Simulation summary

At the r2SCAN level, HfAl₈C₇ (space group R3̄m, no. 166) shows a shear modulus of 130 GPa and a Young's modulus of 314 GPa.
At the r2SCAN+rVV10 level, CrW₂Mo₂O₁₅ (space group P1̄, no. 2) shows a density of 5.42 g/cm³ and a cohesive energy of 5.85 eV/atom.
At the r2SCAN+rVV10 level, K2MgSe2 (space group Ibam) shows a formation energy of -1.46 eV per atom.
According to r2SCAN, Si₂N₂Te (space group Cmc2₁, no. 36) has a formation energy of -0.73 eV per atom.
According to r2SCAN+rVV10, Li₇O₂Cl₃ (space group I4/mmm, no. 139) has a volume of 12.3 Å³ per atom.
At the r2SCAN level, TlAgMgHgSe4 (space group I-4) shows a formation energy of -0.54 eV per atom.
At the r2SCAN level, Hf₃CuBe₅ (space group P6̄2m, no. 189) shows a formation energy of -0.17 eV per atom.
According to PBEsol, the LiHfAl₂(110) surface (space group Fm3̄m, no. 225) has a work function of 4.31 eV.
At the r2SCAN level, the NiRh₂Pt₂(103) surface (space group I4/mmm, no. 139) shows a surface energy of 2.15 J/m².
At the r2SCAN+rVV10 level, Na₂Y₂Hg₃ (space group R3̄m, no. 166) shows a volume of 25.0 Å³ per atom.
According to r2SCAN+rVV10, ordered CdTe₀.₇₅S₀.₂₅ (space group Pmm2, no. 25) has a volume of 31.9 Å³ per atom.
At the r2SCAN+rVV10 level, Cs₂BiS₂ (space group Pc, no. 7) shows a density of 4.66 g/cm³, an energy above competing phases of 76 meV/atom and a cohesive energy of 3.06 eV/atom.
According to r2SCAN (on a learned potential's structures, which DFT didn't relax again where its forces were small, with any size correction from that potential's own relaxations), BiAlTeO₆ (space group Pna2₁, no. 33) has a migration barrier for O by vacancies along the easiest path of 1.52 eV.
According to r2SCAN, Mn₁₀RhPd₃₃I₂ (space group Amm2, no. 38) has a formation energy of -0.32 eV per atom.
According to r2SCAN, ZrNiAu₂ (space group Pmmn, no. 59) has a net magnetic moment of 0.00 μB per atom.
At the r2SCAN+U level, PdTi₁₁O₂₄ (space group P2, no. 3) shows a density of 4.56 g/cm³ and an energy above competing phases of 15 meV/atom.